Relaxed structures from a DFT study of an adatom of Sb on free-standing monolayer GaSe

They can include metastable forms and reference structures, such as a clean host or a free molecule. Learned potentials proposed many of the starting structures, and made any amorphous part.

A slab (Ga72SbSe72, charge -1, net moment 2 μB), relaxed in HSE06:
145
Lattice="22.6561 0 0 -11.328 19.6207 0 0 0 21" pbc="T T F"
Se 0 2.169 6.524
Se 3.772 2.186 6.498
Se 7.55 2.179 6.499
Se 11.328 2.18 6.497
Se 15.106 2.179 6.5
Se 18.884 2.185 6.498
Se -1.887 5.448 6.505
Se 1.887 5.448 6.505
Se 5.662 5.449 6.501
Se 16.994 5.449 6.501
Se 9.44 5.45 6.497
Se 13.216 5.45 6.497
Se -3.775 8.721 6.505
Se 0 8.721 6.504
Se 3.775 8.721 6.505
Se 7.552 8.723 6.501
Se 11.328 8.722 6.5
Se 15.105 8.723 6.501
Se -5.665 11.992 6.505
Se -1.887 11.99 6.504
Se 1.887 11.99 6.504
Se 5.666 11.992 6.505
Se 9.433 11.991 6.498
Se 13.223 11.991 6.498
Se -7.562 15.266 6.524
Se -3.778 15.261 6.505
Se 0 15.259 6.505
Se 3.778 15.261 6.505
Se 7.562 15.266 6.524
Se 11.328 15.265 6.531
Se -9.444 18.529 6.531
Se -5.661 18.524 6.498
Se -1.89 18.529 6.501
Se 1.89 18.529 6.501
Se 5.662 18.524 6.498
Se 9.444 18.529 6.531
Ga 9.44 3.27 7.648
Ga 13.217 3.27 7.648
Ga 11.328 6.541 7.648
Ga 3.785 0.005 7.666
Ga 11.328 -0.001 7.653
Ga 18.872 0.005 7.667
Ga 1.89 3.269 7.661
Ga 5.659 3.268 7.653
Ga 16.997 3.268 7.653
Ga 20.766 3.269 7.661
Ga -3.775 6.538 7.655
Ga 0 6.54 7.657
Ga 3.775 6.538 7.655
Ga 7.551 6.541 7.653
Ga 15.105 6.541 7.653
Ga -5.665 9.812 7.655
Ga -1.886 9.811 7.657
Ga 1.887 9.811 7.657
Ga 5.666 9.812 7.655
Ga 9.44 9.816 7.653
Ga 13.216 9.816 7.653
Ga -3.776 13.081 7.657
Ga 0 13.079 7.657
Ga 3.777 13.081 7.657
Ga 7.554 13.08 7.661
Ga 11.328 13.071 7.666
Ga 15.102 13.08 7.661
Ga -5.664 16.353 7.661
Ga -1.89 16.351 7.655
Ga 1.89 16.351 7.655
Ga 5.664 16.353 7.661
Ga 9.446 16.354 7.694
Ga 13.21 16.354 7.694
Ga -3.78 19.618 7.653
Ga 3.781 19.618 7.653
Ga 11.328 19.614 7.694
Ga 1.891 3.268 10.119
Ga 5.659 3.27 10.111
Ga 9.44 3.27 10.105
Ga 13.216 3.27 10.105
Ga 16.997 3.27 10.111
Ga 20.766 3.268 10.119
Ga -3.777 6.538 10.113
Ga 0 6.539 10.116
Ga 3.777 6.538 10.113
Ga 7.55 6.542 10.111
Ga 11.328 6.54 10.105
Ga 15.107 6.542 10.111
Ga -5.666 9.811 10.113
Ga -1.887 9.811 10.114
Ga 1.888 9.811 10.114
Ga 5.666 9.811 10.113
Ga 9.438 9.815 10.111
Ga 13.219 9.815 10.111
Ga -3.777 13.081 10.116
Ga 0 13.08 10.114
Ga 3.777 13.081 10.116
Ga 7.556 13.079 10.119
Ga 11.328 13.094 10.127
Ga 15.101 13.079 10.119
Ga -5.665 16.354 10.119
Ga -1.889 16.352 10.113
Ga 1.89 16.352 10.113
Ga 5.665 16.354 10.119
Ga -7.564 19.614 10.127
Ga -3.779 19.616 10.111
Ga 0 19.618 10.111
Ga 3.779 19.616 10.111
Ga 7.564 19.614 10.127
Ga 9.452 16.358 10.156
Ga 13.204 16.358 10.156
Ga 11.328 19.607 10.156
Se 0 2.187 11.276
Se 3.781 2.185 11.269
Se 7.552 2.18 11.257
Se 11.328 2.182 11.258
Se 15.104 2.18 11.257
Se 18.876 2.185 11.269
Se 9.442 5.449 11.258
Se 13.214 5.449 11.258
Se -1.89 5.452 11.267
Se 1.89 5.451 11.267
Se 5.664 5.451 11.264
Se 16.992 5.451 11.264
Se -3.777 8.72 11.263
Se 0 8.722 11.266
Se 3.777 8.72 11.263
Se 7.551 8.72 11.264
Se 11.328 8.72 11.257
Se 15.105 8.72 11.264
Se -5.664 11.988 11.267
Se -1.886 11.99 11.266
Se 1.887 11.99 11.266
Se 5.664 11.988 11.267
Se 9.438 11.984 11.269
Se 13.218 11.984 11.269
Se -7.546 15.257 11.276
Se -3.774 15.262 11.267
Se 0 15.262 11.263
Se 3.774 15.262 11.267
Se 7.546 15.257 11.276
Se 11.328 15.262 11.317
Se -9.441 18.53 11.317
Se -5.658 18.532 11.269
Se -1.887 18.53 11.264
Se 1.887 18.53 11.264
Se 5.658 18.532 11.269
Se 9.442 18.53 11.317
Sb 11.332 17.438 14.503

A slab (Ga72SbSe72, charge +2, net moment 1 μB), relaxed in rev-vdW-DF2:
145
Lattice="22.7553 0 0 -11.3777 19.7067 0 0 0 21" pbc="T T F"
Se -0.007 2.236 7.245
Se 18.922 2.213 7.229
Se -9.41 18.57 7.174
Se 9.438 18.594 7.244
Se 3.804 2.197 7.315
Se 7.587 2.192 7.303
Se 11.367 2.19 7.299
Se 15.145 2.192 7.294
Se -1.904 5.508 7.278
Se 1.905 5.484 7.339
Se 5.692 5.481 7.318
Se 9.477 5.478 7.307
Se 13.262 5.481 7.295
Se 17.051 5.494 7.294
Se -3.795 8.769 7.303
Se 0.005 8.762 7.316
Se 3.796 8.759 7.324
Se 7.583 8.76 7.32
Se 11.372 8.76 7.307
Se 15.164 8.767 7.299
Se -5.685 12.041 7.303
Se -1.89 12.041 7.31
Se 1.902 12.039 7.322
Se 5.689 12.039 7.324
Se 9.477 12.036 7.318
Se 13.272 12.04 7.304
Se -7.57 15.309 7.297
Se -3.781 15.32 7.298
Se 0.005 15.323 7.31
Se 3.792 15.32 7.316
Se 7.58 15.314 7.339
Se 11.377 15.313 7.315
Se -5.666 18.607 7.296
Se -1.893 18.609 7.303
Se 1.886 18.608 7.304
Se 5.655 18.6 7.277
Ga -11.332 19.68 8.206
Ga 18.914 0.028 8.382
Ga 1.898 3.283 8.438
Ga 17.025 3.308 8.449
Ga 20.809 3.312 8.383
Ga -9.458 16.411 8.438
Ga 9.483 16.421 8.439
Ga -7.564 19.692 8.438
Ga 7.605 0.005 8.485
Ga 11.371 0.005 8.487
Ga 15.142 0.006 8.476
Ga 5.72 3.3 8.494
Ga 9.484 3.293 8.488
Ga 13.248 3.298 8.479
Ga -0.009 6.586 8.488
Ga 3.82 6.586 8.511
Ga 7.596 6.574 8.5
Ga 11.371 6.572 8.488
Ga 15.145 6.584 8.479
Ga 18.943 6.59 8.476
Ga 5.694 9.85 8.508
Ga 9.483 9.841 8.5
Ga 13.268 9.847 8.488
Ga -1.899 9.859 8.493
Ga 1.901 9.857 8.506
Ga 17.059 9.856 8.487
Ga -3.788 13.133 8.488
Ga 0.002 13.137 8.497
Ga 3.792 13.131 8.506
Ga 7.584 13.106 8.511
Ga 11.38 13.103 8.494
Ga 15.175 13.118 8.485
Ga -5.668 16.41 8.474
Ga -1.89 16.42 8.488
Ga 1.89 16.421 8.493
Ga 5.67 16.421 8.488
Ga -11.212 19.611 10.634
Ga 18.793 0.108 10.837
Ga 20.68 3.377 10.838
Ga 7.607 0.004 10.944
Ga 11.371 0.006 10.947
Ga 15.131 0.012 10.938
Ga 9.491 3.292 10.948
Ga 13.242 3.3 10.938
Ga 16.979 3.335 10.917
Ga 2.106 3.38 10.916
Ga -0.005 6.579 10.944
Ga 11.373 6.571 10.948
Ga 15.14 6.588 10.938
Ga 18.932 6.596 10.938
Ga 13.272 9.84 10.948
Ga 17.058 9.856 10.947
Ga -3.787 13.133 10.947
Ga 15.178 13.116 10.944
Ga 9.503 16.193 10.917
Ga -9.452 16.381 10.905
Ga -5.668 16.41 10.932
Ga -1.89 16.42 10.948
Ga 5.677 16.421 10.944
Ga -7.535 19.701 10.905
Ga 5.753 3.306 10.954
Ga 3.834 6.597 10.971
Ga 7.602 6.574 10.961
Ga 5.696 9.849 10.969
Ga 9.485 9.835 10.961
Ga -1.898 9.857 10.952
Ga 1.899 9.855 10.966
Ga 0.001 13.137 10.956
Ga 3.792 13.134 10.966
Ga 7.581 13.087 10.971
Ga 11.391 13.071 10.954
Ga 1.892 16.422 10.952
Se -0.062 2.133 11.875
Se 9.499 18.693 11.874
Se 3.837 2.169 12.135
Se 7.604 2.185 12.143
Se 11.373 2.191 12.135
Se 15.145 2.2 12.119
Se 18.908 2.221 12.103
Se -1.912 5.464 12.119
Se 1.902 5.481 12.146
Se 9.487 5.473 12.141
Se 13.267 5.478 12.131
Se 17.045 5.49 12.119
Se -0.004 8.747 12.14
Se -3.797 8.76 12.134
Se 11.381 8.754 12.141
Se 15.167 8.761 12.135
Se -5.685 12.042 12.134
Se -1.895 12.04 12.137
Se 1.896 12.043 12.147
Se 13.287 12.029 12.143
Se -7.58 15.327 12.113
Se -3.789 15.325 12.13
Se 0.003 15.328 12.138
Se 3.8 15.336 12.14
Se 7.581 15.318 12.147
Se 11.418 15.299 12.135
Se -9.49 18.617 12.071
Se -5.686 18.607 12.113
Se -1.894 18.609 12.134
Se 1.892 18.615 12.134
Se 5.689 18.63 12.119
Se 5.704 5.475 12.155
Se 3.795 8.764 12.161
Se 7.589 8.756 12.152
Se 5.685 12.037 12.161
Se 9.488 12.029 12.155
Sb 21.826 0.535 13.826

A slab (Ga72SbSe72, charge +1, net moment 2 μB), relaxed in rev-vdW-DF2:
145
Lattice="22.7553 0 0 -11.3777 19.7067 0 0 0 21" pbc="T T F"
Se -0.006 2.216 6.944
Se 3.8 2.215 6.945
Se -7.566 15.309 6.946
Se 11.36 15.309 6.945
Se -5.663 18.605 6.946
Se 9.456 18.605 6.944
Se 7.591 2.193 6.98
Se 11.381 2.191 6.976
Se 15.169 2.191 6.976
Se 18.958 2.193 6.981
Se -1.9 5.481 6.976
Se 1.897 5.48 6.978
Se 5.694 5.481 6.976
Se 9.484 5.475 6.976
Se 13.275 5.474 6.977
Se 17.065 5.476 6.976
Se -3.792 8.759 6.978
Se 0 8.76 6.978
Se 3.793 8.76 6.978
Se 7.586 8.759 6.977
Se 11.378 8.756 6.976
Se 15.171 8.756 6.977
Se -5.685 12.036 6.977
Se -1.894 12.042 6.978
Se 1.897 12.043 6.978
Se 5.688 12.042 6.978
Se 9.479 12.036 6.976
Se 13.275 12.037 6.98
Se -3.787 15.324 6.979
Se 0.002 15.327 6.978
Se 3.791 15.327 6.978
Se 7.58 15.324 6.978
Se -9.481 18.612 7.001
Se -1.888 18.612 6.977
Se 1.897 18.611 6.978
Se 5.681 18.612 6.976
Ga 3.834 0.024 8.076
Ga 18.947 0.003 8.149
Ga 22.714 0.024 8.074
Ga 1.897 3.29 8.135
Ga 5.701 3.297 8.15
Ga 20.849 3.298 8.149
Ga 11.373 13.121 8.15
Ga -5.683 16.419 8.136
Ga 9.477 16.419 8.135
Ga 13.275 16.375 8.076
Ga 7.603 0.003 8.15
Ga 11.386 0.005 8.159
Ga 15.164 0.005 8.159
Ga 9.493 3.291 8.158
Ga 13.275 3.287 8.159
Ga 17.056 3.291 8.158
Ga -0.004 6.576 8.157
Ga 3.798 6.576 8.157
Ga 7.594 6.573 8.158
Ga 11.381 6.567 8.158
Ga 15.168 6.567 8.159
Ga 18.956 6.573 8.159
Ga 9.483 9.844 8.158
Ga 13.275 9.84 8.158
Ga 17.067 9.845 8.159
Ga -1.896 9.853 8.159
Ga 1.897 9.855 8.159
Ga 5.69 9.853 8.159
Ga -3.788 13.13 8.157
Ga 0.002 13.137 8.159
Ga 3.792 13.137 8.159
Ga 7.582 13.13 8.157
Ga 15.177 13.121 8.15
Ga -1.887 16.423 8.157
Ga 1.897 16.423 8.159
Ga 5.681 16.423 8.157
Ga 3.98 0.108 10.527
Ga 22.569 0.108 10.525
Ga 13.274 16.206 10.527
Ga 7.622 0.009 10.613
Ga 11.388 0.005 10.617
Ga 15.161 0.006 10.617
Ga 18.927 0.009 10.612
Ga 1.897 3.293 10.596
Ga 5.716 3.312 10.613
Ga 9.497 3.293 10.617
Ga 13.275 3.288 10.618
Ga 17.052 3.293 10.617
Ga 20.834 3.312 10.612
Ga -0.004 6.576 10.615
Ga 3.798 6.576 10.614
Ga 7.596 6.575 10.617
Ga 11.382 6.567 10.617
Ga 15.168 6.567 10.618
Ga 18.954 6.575 10.617
Ga 9.482 9.842 10.617
Ga 13.275 9.836 10.617
Ga 17.067 9.842 10.617
Ga -1.896 9.853 10.618
Ga 1.897 9.855 10.617
Ga 5.69 9.853 10.618
Ga -3.788 13.131 10.615
Ga 0.002 13.137 10.618
Ga 3.792 13.137 10.617
Ga 7.582 13.13 10.614
Ga 11.368 13.101 10.613
Ga 15.181 13.101 10.613
Ga -5.681 16.418 10.596
Ga -1.888 16.423 10.615
Ga 1.897 16.423 10.618
Ga 5.681 16.422 10.615
Ga 9.474 16.418 10.596
Se -9.482 18.612 11.444
Se -0.006 2.202 11.796
Se 3.8 2.203 11.797
Se 7.593 2.194 11.794
Se 11.381 2.191 11.802
Se 15.168 2.191 11.802
Se 18.957 2.193 11.794
Se -1.9 5.482 11.8
Se 1.897 5.466 11.788
Se 5.694 5.482 11.8
Se 9.485 5.476 11.801
Se 13.275 5.474 11.801
Se 17.065 5.476 11.802
Se -3.792 8.759 11.802
Se 0.002 8.758 11.8
Se 3.793 8.758 11.8
Se 7.586 8.759 11.801
Se 11.378 8.755 11.801
Se 15.171 8.755 11.802
Se -5.683 12.035 11.801
Se -1.896 12.044 11.8
Se 1.897 12.043 11.8
Se 5.689 12.044 11.8
Se 9.477 12.035 11.8
Se 13.275 12.035 11.794
Se -7.577 15.315 11.797
Se -3.799 15.331 11.788
Se 0 15.327 11.8
Se 3.794 15.327 11.8
Se 7.593 15.331 11.788
Se 11.37 15.315 11.797
Se -5.674 18.611 11.797
Se -1.886 18.612 11.801
Se 1.897 18.611 11.802
Se 5.68 18.611 11.8
Se 9.468 18.611 11.797
Sb -9.497 18.62 14.056

A slab (Ga72SbSe72, net moment 3 μB), relaxed in r2SCAN+rVV10:
145
Lattice="22.5035 0 0 -11.2517 19.4886 0 0 0 21" pbc="T T F"
Se 0 2.165 6.546
Se 3.751 2.169 6.542
Se 7.502 2.166 6.544
Se 11.252 2.165 6.545
Se 15.002 2.166 6.544
Se 18.753 2.169 6.541
Se -1.875 5.414 6.547
Se 1.875 5.414 6.547
Se 5.626 5.415 6.545
Se 9.376 5.414 6.545
Se 13.127 5.414 6.545
Se 16.878 5.415 6.545
Se -3.75 8.662 6.547
Se 0 8.662 6.548
Se 3.75 8.662 6.547
Se 7.5 8.661 6.545
Se 11.252 8.662 6.545
Se 15.003 8.661 6.545
Se -5.625 11.91 6.548
Se -1.875 11.909 6.548
Se 1.875 11.909 6.548
Se 5.625 11.91 6.548
Se 9.374 11.908 6.542
Se 13.13 11.908 6.542
Se -7.502 15.158 6.547
Se -3.75 15.157 6.548
Se 0 15.157 6.547
Se 3.75 15.157 6.548
Se 7.502 15.158 6.546
Se 11.252 15.158 6.547
Se -9.377 18.406 6.546
Se -5.623 18.404 6.541
Se -1.874 18.405 6.545
Se 1.874 18.405 6.545
Se 5.623 18.404 6.541
Se 9.377 18.405 6.546
Ga 0 0 7.705
Ga 3.754 0.002 7.698
Ga 7.502 0 7.703
Ga 11.252 0 7.705
Ga 15.002 0 7.703
Ga 18.749 0.002 7.698
Ga -1.875 3.248 7.705
Ga 1.875 3.248 7.706
Ga 5.626 3.249 7.703
Ga 9.377 3.248 7.704
Ga 13.127 3.248 7.704
Ga 16.878 3.249 7.703
Ga -3.751 6.497 7.706
Ga 0 6.497 7.707
Ga 3.751 6.496 7.706
Ga 7.501 6.496 7.705
Ga 11.252 6.496 7.705
Ga 15.002 6.496 7.705
Ga -5.626 9.744 7.706
Ga -1.875 9.744 7.708
Ga 1.875 9.744 7.708
Ga 5.626 9.744 7.707
Ga 9.376 9.744 7.704
Ga 13.128 9.744 7.704
Ga -7.502 12.992 7.706
Ga -3.75 12.992 7.707
Ga 0 12.992 7.708
Ga 3.75 12.992 7.708
Ga 7.501 12.993 7.706
Ga 11.252 12.988 7.699
Ga -9.376 16.24 7.707
Ga -5.626 16.241 7.706
Ga -1.875 16.241 7.706
Ga 1.875 16.241 7.706
Ga 5.626 16.241 7.706
Ga 9.376 16.24 7.707
Ga 0.001 0.002 10.137
Ga 3.756 0.004 10.129
Ga 7.502 0 10.135
Ga 11.252 0 10.136
Ga 15.002 0 10.135
Ga 18.748 0.002 10.128
Ga -1.875 3.247 10.137
Ga 1.875 3.247 10.138
Ga 5.626 3.249 10.135
Ga 9.377 3.248 10.136
Ga 13.127 3.248 10.136
Ga 16.878 3.249 10.135
Ga -3.751 6.496 10.138
Ga 0 6.496 10.139
Ga 3.751 6.496 10.138
Ga 7.501 6.496 10.137
Ga 11.252 6.496 10.136
Ga 15.002 6.496 10.137
Ga -5.626 9.744 10.138
Ga -1.875 9.744 10.14
Ga 1.875 9.744 10.14
Ga 5.626 9.744 10.138
Ga 9.376 9.744 10.136
Ga 13.128 9.744 10.136
Ga -7.503 12.994 10.138
Ga -3.75 12.993 10.139
Ga 0 12.992 10.139
Ga 3.751 12.993 10.139
Ga 7.502 12.993 10.138
Ga 11.252 12.986 10.13
Ga -9.373 16.24 10.139
Ga -5.627 16.241 10.138
Ga -1.875 16.241 10.138
Ga 1.875 16.241 10.138
Ga 5.627 16.241 10.138
Ga 9.376 16.239 10.139
Se -0.001 2.164 11.3
Se 3.751 2.164 11.295
Se 7.501 2.165 11.295
Se 11.252 2.165 11.296
Se 15.002 2.165 11.294
Se 18.752 2.165 11.294
Se -1.876 5.412 11.297
Se 1.876 5.412 11.297
Se 5.626 5.413 11.297
Se 9.377 5.413 11.296
Se 13.127 5.413 11.296
Se 16.877 5.413 11.296
Se -3.751 8.661 11.298
Se 0 8.661 11.299
Se 3.751 8.661 11.298
Se 7.502 8.661 11.297
Se 11.252 8.662 11.295
Se 15.002 8.661 11.297
Se -5.627 11.91 11.297
Se -1.875 11.91 11.299
Se 1.876 11.91 11.299
Se 5.627 11.91 11.297
Se 9.377 11.909 11.295
Se 13.126 11.909 11.296
Se -7.5 15.159 11.302
Se -3.751 15.159 11.297
Se 0 15.158 11.298
Se 3.751 15.159 11.297
Se 7.504 15.158 11.3
Se 11.251 15.151 11.292
Se -9.37 18.411 11.291
Se -5.626 18.407 11.294
Se -1.875 18.407 11.296
Se 1.875 18.407 11.296
Se 5.626 18.407 11.295
Se 9.371 18.408 11.294
Sb 11.253 17.314 14.459

A slab (Ga72SbSe72, net moment 3 μB), relaxed in rev-vdW-DF2:
145
Lattice="22.7553 0 0 -11.3777 19.7067 0 0 0 21" pbc="T T F"
Se 3.791 2.195 6.647
Se 7.585 2.189 6.65
Se 11.378 2.189 6.649
Se 18.964 2.195 6.646
Se 9.481 5.474 6.649
Se 13.274 5.474 6.649
Se 11.378 8.759 6.65
Se 9.477 12.042 6.647
Se 13.279 12.042 6.646
Se -5.685 18.609 6.646
Se 5.685 18.609 6.647
Se 0 2.187 6.659
Se 15.171 2.189 6.65
Se -1.895 5.474 6.655
Se 1.895 5.474 6.655
Se 5.688 5.475 6.651
Se 17.067 5.475 6.651
Se -3.792 8.759 6.654
Se 0 8.759 6.655
Se 3.792 8.759 6.654
Se 7.584 8.759 6.651
Se 15.172 8.759 6.651
Se -5.689 12.044 6.655
Se -1.896 12.043 6.655
Se 1.896 12.043 6.655
Se 5.689 12.044 6.655
Se -7.587 15.329 6.659
Se -3.793 15.327 6.655
Se 0 15.327 6.654
Se 3.794 15.327 6.655
Se 7.587 15.329 6.659
Se 11.378 15.328 6.659
Se -9.482 18.612 6.66
Se -1.895 18.611 6.651
Se 1.896 18.611 6.651
Se 9.482 18.612 6.659
Ga 0 -0.001 7.839
Ga 3.8 0.004 7.824
Ga 7.586 -0.001 7.829
Ga 11.378 0 7.83
Ga 15.17 -0.001 7.829
Ga 18.956 0.004 7.824
Ga -1.897 3.284 7.834
Ga 1.897 3.284 7.834
Ga 5.689 3.285 7.829
Ga 9.482 3.285 7.828
Ga 13.274 3.285 7.828
Ga 17.067 3.285 7.829
Ga -3.793 6.569 7.832
Ga 0 6.569 7.834
Ga 3.793 6.569 7.832
Ga 7.585 6.569 7.829
Ga 11.378 6.569 7.828
Ga 15.17 6.569 7.829
Ga -5.689 9.853 7.832
Ga -1.896 9.854 7.834
Ga 1.896 9.854 7.834
Ga 5.689 9.853 7.832
Ga 9.481 9.853 7.829
Ga 13.275 9.853 7.829
Ga -7.586 13.137 7.834
Ga -3.792 13.138 7.834
Ga 0 13.138 7.833
Ga 3.792 13.138 7.834
Ga 7.586 13.137 7.835
Ga 11.378 13.13 7.825
Ga -9.482 16.423 7.839
Ga -5.688 16.423 7.834
Ga -1.896 16.422 7.832
Ga 1.896 16.423 7.832
Ga 5.689 16.423 7.834
Ga 9.483 16.423 7.839
Ga 0 0.003 10.298
Ga 3.799 0.004 10.282
Ga 7.586 0 10.287
Ga 11.378 0 10.287
Ga 15.169 0 10.287
Ga 18.957 0.004 10.282
Ga -1.898 3.284 10.293
Ga 1.898 3.284 10.293
Ga 5.69 3.286 10.287
Ga 9.482 3.285 10.286
Ga 13.273 3.285 10.286
Ga 17.066 3.285 10.287
Ga -3.793 6.569 10.29
Ga 0 6.569 10.292
Ga 3.793 6.569 10.29
Ga 7.585 6.569 10.287
Ga 11.378 6.569 10.286
Ga 15.17 6.569 10.287
Ga -5.689 9.853 10.29
Ga -1.896 9.853 10.291
Ga 1.896 9.854 10.292
Ga 5.689 9.853 10.29
Ga 9.481 9.852 10.287
Ga 13.275 9.852 10.287
Ga -7.586 13.137 10.293
Ga -3.792 13.138 10.292
Ga 0 13.138 10.292
Ga 3.793 13.138 10.292
Ga 7.587 13.138 10.293
Ga 11.378 13.13 10.282
Ga -9.479 16.421 10.298
Ga -5.688 16.424 10.293
Ga -1.896 16.423 10.29
Ga 1.896 16.423 10.29
Ga 5.689 16.424 10.293
Ga 9.479 16.42 10.298
Se 0 2.191 11.476
Se 3.796 2.19 11.468
Se 7.586 2.19 11.465
Se 11.378 2.19 11.465
Se 15.169 2.19 11.465
Se 18.959 2.19 11.468
Se -1.897 5.474 11.47
Se 1.897 5.474 11.47
Se 5.69 5.474 11.467
Se 9.482 5.474 11.465
Se 13.274 5.474 11.466
Se 17.065 5.474 11.467
Se -3.793 8.758 11.469
Se 0 8.759 11.471
Se 3.793 8.758 11.469
Se 7.586 8.757 11.467
Se 11.378 8.758 11.465
Se 15.17 8.757 11.467
Se -5.689 12.042 11.47
Se -1.896 12.043 11.471
Se 1.896 12.043 11.471
Se 5.689 12.042 11.47
Se 9.483 12.04 11.468
Se 13.273 12.04 11.468
Se -7.584 15.327 11.476
Se -3.792 15.328 11.47
Se 0 15.328 11.469
Se 3.792 15.328 11.47
Se 7.584 15.327 11.476
Se 11.378 15.319 11.476
Se -9.474 18.616 11.475
Se -5.687 18.615 11.468
Se -1.895 18.613 11.467
Se 1.896 18.613 11.467
Se 5.687 18.615 11.468
Se 9.475 18.616 11.475
Sb 11.378 17.516 14.354

A slab (Ga72SbSe72, charge -1), relaxed in rev-vdW-DF2:
145
Lattice="22.7553 0 0 -11.3777 19.7067 0 0 0 21" pbc="T T F"
Se 11.357 2.192 7.248
Se 15.157 2.19 7.237
Se 18.95 2.187 7.241
Se -1.89 5.492 7.242
Se 13.248 5.483 7.237
Se 17.052 5.482 7.231
Se -3.787 8.774 7.222
Se 15.151 8.776 7.239
Se -5.676 12.055 7.231
Se -1.883 18.597 7.247
Se 1.912 18.602 7.243
Se 7.559 2.186 7.292
Se 5.665 5.442 7.329
Se 9.454 5.472 7.279
Se 0.021 8.738 7.291
Se 3.803 8.736 7.308
Se 7.581 8.751 7.309
Se 11.358 8.768 7.276
Se -1.877 12.041 7.265
Se 1.923 12.033 7.282
Se 5.715 12.045 7.313
Se 9.497 12.068 7.339
Se 13.248 12.063 7.291
Se -3.788 15.331 7.293
Se 0.021 15.319 7.271
Se 3.83 15.325 7.298
Se 5.713 18.605 7.276
Se 1.898 5.423 7.362
Se -7.603 15.357 7.419
Se 7.631 15.351 7.353
Se 11.417 15.378 7.444
Se -5.711 18.616 7.421
Se -0.009 2.133 7.531
Se 3.77 2.127 7.459
Se 9.561 18.659 7.534
Se -9.508 18.638 7.561
Ga 15.181 0.002 8.425
Ga 13.26 3.288 8.414
Ga 17.058 3.287 8.414
Ga -3.801 6.582 8.401
Ga 11.358 6.569 8.439
Ga 15.152 6.577 8.407
Ga -1.891 9.843 8.431
Ga -5.689 9.859 8.402
Ga 13.262 9.862 8.445
Ga -3.783 13.129 8.443
Ga 0.022 13.13 8.448
Ga 1.917 16.425 8.444
Ga 0.014 19.703 8.417
Ga 7.635 0.008 8.472
Ga 18.934 0.04 8.511
Ga 9.46 3.275 8.452
Ga 20.785 3.328 8.476
Ga -0.009 6.547 8.485
Ga 3.789 6.552 8.515
Ga 7.561 6.55 8.484
Ga 1.91 9.844 8.471
Ga 5.691 9.849 8.486
Ga 9.476 9.859 8.483
Ga 3.81 13.135 8.474
Ga 15.182 13.1 8.455
Ga 7.597 13.154 8.515
Ga 11.389 13.159 8.543
Ga -5.654 16.409 8.545
Ga -1.875 16.422 8.452
Ga 5.713 16.44 8.497
Ga 1.898 3.27 8.631
Ga 5.688 3.263 8.577
Ga 9.492 16.433 8.615
Ga -9.46 16.448 8.698
Ga -7.58 19.676 8.714
Ga 0.031 0.012 8.901
Ga 7.738 0.005 10.915
Ga 15.16 0.006 10.882
Ga 9.461 3.278 10.91
Ga 13.254 3.29 10.87
Ga 17.032 3.298 10.874
Ga 20.692 3.442 10.911
Ga 7.555 6.533 10.943
Ga -0.022 6.562 10.948
Ga 11.359 6.566 10.897
Ga 15.145 6.578 10.862
Ga 18.923 6.626 10.857
Ga -5.681 9.844 10.859
Ga -1.892 9.842 10.889
Ga 1.908 9.847 10.928
Ga 5.69 9.847 10.943
Ga 9.473 9.851 10.941
Ga 13.261 9.852 10.903
Ga 15.232 13.021 10.895
Ga -3.763 13.107 10.904
Ga 0.028 13.125 10.904
Ga 3.807 13.133 10.932
Ga -1.845 16.413 10.913
Ga 1.921 16.425 10.902
Ga 0.047 19.703 10.874
Ga 18.88 0.029 10.957
Ga 5.593 3.177 11.049
Ga 3.789 6.555 10.974
Ga 7.589 13.148 10.973
Ga 11.392 13.16 11.003
Ga -5.597 16.378 10.995
Ga 5.697 16.442 10.96
Ga 1.846 3.273 11.084
Ga 9.464 16.455 11.065
Ga -9.406 16.334 11.176
Ga -7.464 19.578 11.194
Ga 0.03 0.097 11.421
Se 15.138 2.204 12.049
Se 17.036 5.501 12.032
Se 15.172 8.758 12.047
Se 7.625 2.169 12.134
Se 11.382 2.186 12.057
Se 18.873 2.243 12.117
Se 5.677 5.446 12.147
Se 9.483 5.466 12.093
Se 13.264 5.477 12.054
Se -1.997 5.605 12.114
Se 7.582 8.74 12.112
Se 11.379 8.745 12.091
Se -3.812 8.781 12.059
Se -0.004 8.77 12.091
Se 3.797 8.763 12.125
Se -5.634 11.973 12.088
Se -1.865 12.021 12.073
Se 1.909 12.038 12.102
Se 5.688 12.033 12.125
Se 9.483 12.03 12.141
Se 13.303 12.013 12.116
Se -7.432 15.117 12.131
Se -3.695 15.27 12.119
Se 0.043 15.311 12.082
Se 3.792 15.324 12.102
Se -1.778 18.596 12.098
Se 1.912 18.616 12.071
Se 5.61 18.634 12.127
Se -0.228 2.502 12.169
Se 1.885 5.517 12.171
Se 7.553 15.314 12.179
Se -5.393 18.573 12.161
Se 9.293 18.637 12.204
Se 3.682 2.092 12.321
Se 11.356 15.311 12.258
Se -8.571 18.02 12.784
Sb -10.261 19.697 13.778
